DFT (PBEsol) gives O3VY in P63/mmc a density of 5.102 g/cm³, a mean distance to the nearest neighbour of 2.022 Å, a lattice constant a of 3.416 Å, a lattice constant c of 12.10 Å and a shortest distance from V to another atom of 1.967 Å.
DFT (PBEsol) gives ZrTaN2 in P4/mmm a density of 11.24 g/cm³, a mean distance to the nearest neighbour of 2.229 Å, a lattice constant a of 3.153 Å, a lattice constant c of 4.463 Å and a mean distance from the Ta site to its 6 nearest neighbours of 2.230 Å.
DFT (PBE) predicts that Cl2SeSr2 in Ibam has a density of 2.967 g/cm³, a mean distance to the nearest neighbour of 2.934 Å, a lattice constant a of 7.853 Å, a lattice constant b of 10.78 Å, a lattice constant c of 8.599 Å and a mean distance from the Se site to its 4 nearest neighbours of 2.992 Å.
DFT (PBE) gives Co3Fe in Pm-3m a density of 8.694 g/cm³, a mean distance to the nearest neighbour of 2.505 Å, a lattice constant a of 3.542 Å and a shortest distance from Co to another atom of 2.505 Å.
DFT (PBE) gives LaCuHf2O6 in P4/mmm a density of 7.887 g/cm³, a mean distance to the nearest neighbour of 2.210 Å, a lattice constant a of 4.063 Å, a lattice constant c of 8.358 Å and a mean distance from the Hf site to its 6 nearest neighbours of 2.068 Å.
DFT (PBE) gives Ge2HfNbO8 in C222 a density of 5.861 g/cm³, a mean distance to the nearest neighbour of 1.983 Å, a lattice constant a of 5.498 Å, a lattice constant b of 10.21 Å, a lattice constant c of 5.498 Å and a mean distance from the Nb site to its 6 nearest neighbours of 2.002 Å.
DFT (PBEsol) predicts that ZnSnO3 (zinc tin trioxide) in C2/m has a density of 6.282 g/cm³, a mean distance to the nearest neighbour of 1.961 Å, a lattice constant a of 12.86 Å, a lattice constant b of 3.240 Å, a lattice constant c of 6.069 Å and a β of the conventional cell of 104.0 °.
DFT (PBE) predicts that AgCl2Li in Pmn21 has a density of 3.192 g/cm³, a mean distance to the nearest neighbour of 2.437 Å, a lattice constant a of 4.074 Å, a lattice constant b of 7.202 Å, a lattice constant c of 6.584 Å and a mean distance from the Cl site to its first shell of neighbours of 2.412 Å.